First-principles data

MACE-MPA-0 (machine-learned potential) gives Cs4SnTeS3 (space group R3m) a volume of 47 Å³ per atom.

DFT-PBEsol gives Sc6GaN7 (space group R-3m) a volume of 11 Å³ per atom.